Formula	Symmetry	System	Functional	Energy measured from that of the P3m1 ordering with an unlike-pair fraction of 25% [meV per atom]
In4Te2SeS	P3m1	12% unlike-species pairs, P3m1 ordering	PBE+D3(BJ)	-0.484